Calculated properties

- AsB4Sb3 in P-43m: LDA (remark: doubtful: it includes the strain energy of another functional's geometry) mixing energy relative to BAs and BSb in the F-43m structure 42.86 meV atom⁻¹